crystal, space group, system, functional, remark, isotropic hyperfine constant a(²⁹Si) [MHz], b(²⁹Si) (A∥ = a + 2b) [MHz]
4H-SiC, P63mc, "B on C's site next to B on Si's site, 4H polytype, charge -1, spin 1/2, on the hexagonal site of Si and the quasi-cubic site of C, about Cs symmetry, nucleus: Si with 4 C at 1.89 to 1.92 Å, 3.05 Å from the atom with the most spin", r2SCAN on HSE06 geometries, the isotropic part lacks core polarization, -12.1, -2.30
elemental silicon, -, "As–F complex (As_{Si}–F_{i}), charge +1, spin 1/2, about Cs symmetry, nucleus: Si with 3 Si at 2.34 to 2.35 Å and 1 As at 2.39 Å, 3.44 Å from the atom with the most spin", DFT-HSE06, this charge is never the stable one; probably depends on the cell's size; the isotropic part lacks core polarization, -22.4, 0.26